[B2GP-PLYP-D3(BJ)//ωB97X-D3(BJ)] the gas-phase dissociative electron attachment e⁻ + BMe2(AsH3) → BMe2⁻ + AsH3 (remark: not checked against measurements; the neutral has a lower form): thermochemical threshold Eth(0 K) = 0.51 eV
[ωB97M-V//ωB97X-D3(BJ)] gas-phase dissociative ionization e⁻ + 2-C4F8 → CF3CFCF + CF3⁺ + 2 e⁻, parent molecule: (E)-octafluoro-2-butene: thermochemical threshold Eth(0 K) = 13.42 eV
[B2GP-PLYP-D3(BJ)//ωB97X-D3(BJ)] loss of H⁻ from MnH(CO)3 on gas-phase electron attachment to leave neutral Mn(CO)3 (remark: not checked against measurements; a ground state's spin is unsure; spin-contaminated): thermochemical threshold Eth(0 K) = 2.15 eV
[B2GP-PLYP-D3(BJ)//ωB97X-D3(BJ)] ionizing electron–RuCl(CO)4 collision in the gas phase that yields the RuCl(CO)3 cation, a neutral CO fragment and 2 free electrons (remark: not checked against measurements): thermochemical threshold Eth(0 K) = 9.22 eV
[r2SCAN-D4//ωB97X-D3(BJ)] gas-phase dissociative electron attachment e⁻ + TiCl2(NMe2) → TiCl(NMe2) + Cl⁻ (remark: not checked against measurements): thermochemical threshold Eth(0 K) = 1.41 eV
[B2GP-PLYP-D3(BJ)//ωB97X-D3(BJ)] the gas-phase dissociative ionization e⁻ + IrCl3(NH2) → IrCl2(NH2)⁺ + Cl + 2 e⁻ (remark: not checked against measurements; spin-contaminated): thermochemical threshold Eth(0 K) = 10.71 eV
[ωB97M-V//ωB97X-D3(BJ)] the gas-phase dissociative ionization e⁻ + Mo(C4H6)(CO) → Mo(CO)⁺ + 1,3-C4H6 + 2 e⁻, ligand: butadiene (remark: not checked against measurements; unsure, as CCSD(T) disagrees): thermochemical threshold Eth(0 K) = 8.96 eV
[CCSD(T)//ωB97X-D3(BJ)] gas-phase DEA pathway of CoI(CO)2 with CoI(CO)⁻ as the ionic fragment and CO as the neutral fragment (remark: not checked against measurements): thermochemical threshold Eth(0 K) = -1.06 eV
[B2GP-PLYP-D3(BJ)//ωB97X-D3(BJ)] the gas-phase ion-pair formation e⁻ + SiFBr2I → SiFBr2⁺ + I⁻ + e⁻ (remark: not checked against measurements): thermochemical threshold Eth(0 K) = 8.05 eV
[ωB97M-V//ωB97X-D3(BJ)] gas-phase dissociative ionization e⁻ + Ru(CO)4(PMe3) → Ru(CO)4 + PMe3⁺ + 2 e⁻ (remark: not checked against measurements): thermochemical threshold Eth(0 K) = 9.67 eV
[B2GP-PLYP-D3(BJ)//ωB97X-D3(BJ)] gas-phase ion-pair formation e⁻ + 2-C4F6 → CF3CCCF2⁺ + F⁻ + e⁻, parent molecule: hexafluoro-2-butyne (remark: not checked against measurements): thermochemical threshold Eth(0 K) = 10.07 eV
[ωB97M-V//ωB97X-D3(BJ)] gas-phase dissociative ionization e⁻ + nPrCOOH → CH3CH2CHC(O)OH⁺ (rearranged) + H + 2 e⁻, parent molecule: butyric acid: thermochemical threshold Eth(0 K) = 10.57 eV